DFT results

crystal	space group	case	functional	a-axis phonon thermal conductivity κ_ph [W/(m·K)]	κ_lat (b axis) [W/(m·K)]	κ_ph ∥ c [W/(m·K)]
InAlSeS2	Cmc21	at 600 K	r2SCAN+rVV10	3.2	0.60	2.9